Compound  System  Theory  Remark  net areal density of Si atoms added per cycle at 400 °C [atoms/nm²]  net areal density of Ti atoms added per cycle at 400 °C [atoms/nm²]
thermal ALD of TiSi2 on Si-terminated C49-TiSi2(021) (axes a < c < b) from Ti(CH3CH(CH3)O)4, then Si2Cl6, then H2  doses: 10 Pa for 2 s then 100 Pa for 10 s then 100 Pa for 10 s, with 5 s purges  a mean-field microkinetic model on r2SCAN+rVV10//rev-vdW-DF2 (worse than guessing on published processes)  this model missed its lab check; growth from the precursor alone may be false; the model has no sink for the precursor's carbon, so any that stays limits growth; no growth of TiSi2, with solid TiC favoured; that may be false, as this functional puts deposition too far uphill; the precursor alone deposits more if its residues can form a compound  0.040  0.042